Calculated properties

Compound & Symmetry & Method & Volume per atom [Å³/atom] \\
\hline
potassium yttrium carbonate & No. 15 & r²SCAN & 13.0 \\